Calculated properties

vacuum-separated HfO₂ (001) slab containing 2 cation planes and constructed from the tetragonal structure (space group P42/nmc), Miller indices referred to a 3.6 × 3.6 × 5.2 Å cell, 2 H₂O adsorbed per 25 Å² surface cell on each side / PBEsol on r²SCAN+rVV10 geometries (remark: not checked against measurements; it may have no barrier to the lower form; sensitive to the arrangement of H; only metastable) / abs. face-to-face vacuum-level offset: 0.45 eV
slab model of the antipolar orthorhombic Pbca Hf₀.₅Zr₀.₅O₂ (100) surface (free-standing, 6 cation layers), indices based on a 10.0 × 5.2 × 5.1 Å unit cell, layered Hf/Zr ordering, 1 adsorbed HCl per face, 27 Å² surface cell / r²SCAN+rVV10 (remark: not checked against measurements; sensitive to the arrangement of H) / abs. face-to-face vacuum-level offset: 0.00 eV
4-cation-layer α-Ga₂O₃(11-20) slab (corundum, R-3c) in vacuum, clean slab, indexed to a 5.0 × 5.0 × 13.4 Å bulk cell / LDA on r²SCAN+rVV10 geometries (remark: not checked against measurements) / abs. face-to-face vacuum-level offset: 0.00 eV
slab model of the antipolar orthorhombic Pbca ZrO₂ (001) surface (free-standing, 6 cation layers), Miller indices referred to a 10.1 × 5.3 × 5.1 Å cell, 2 HF adsorbed per 53 Å² surface cell on each side / r²SCAN+rVV10 (remark: not checked against measurements; sensitive to the arrangement of H) / abs. face-to-face vacuum-level offset: 0.00 eV
a free-standing (110) film of 4 cation layers cut from rutile (P42/mnm) GeO2, 2×1 cell, with 2 NH3 taken up on each face per 36 Å² cell / LDA on r²SCAN+rVV10 geometries (remark: not checked against measurements; sensitive to the arrangement of H) / abs. face-to-face vacuum-level offset: 0.00 eV
P-3m1 hexagonal La₂O₃ (0001) film, free-standing, 4 cation layers, hkl for a 3.9 × 3.9 × 6.1 Å cell, 2×2 in-plane cell, +1 H₂O per face per 53 Å² / HSE06 on r²SCAN+rVV10 geometries (remark: not checked against measurements; it may have no barrier to the lower form; sensitive to the arrangement of H; only metastable) / abs. face-to-face vacuum-level offset: 0.00 eV / IP − IP_bare (each from the bulk valence band edge and averaged over both faces): -0.60 eV